Calculations on a C atom (in C6H17HfN2O2; bonded to 2 H, N and C; one of 2 alike) of the adsorbed product of the step O-Hf(NEtMe)3* + H2O2 → O-Hf(NEtMe)2(OOH)* + HNEtMe (earlier: Hf(NEtMe)4 binds at O-H and loses NEtMe as HNEtMe) on α-cristobalite SiO2(101) with 4.9 single silanols per nm² (coverage 0.61 per nm²) with r²SCAN on r²SCAN+rVV10 geometries (remark: the product may have lower forms) yield a ground-state Bader charge of C of 0.37 e, a final-state Bader charge of C, including the core-hole charge of -0.77 e, a change in adsorbate Bader electron population from the ground state to the core-hole state (overestimates electron transfer) of 0.10 and a difference between the highest and lowest initial-state C 1s shifts of like atoms of 0.12 eV. With r²SCAN on r²SCAN+rVV10 geometries, we obtain for a C atom (in C6H18HfN3; bonded to 3 H and N; one of 6 alike) of the adsorbed product of the step O-H* + Hf(NMe2)4 → O-Hf(NMe2)3* + HNMe2 on fully oxygen-covered TiN(111), with the O adatoms extending the N sublattice and a third of them carrying H (θ = 1.08 nm⁻²) (remark: an idealized termination; the product may have lower forms; the hole is probably overscreened in this small cell) a final-state Bader charge of C, including the core-hole charge of -0.79 e and a change in adsorbate Bader electron population from the ground state to the core-hole state (overestimates electron transfer) of 0.37.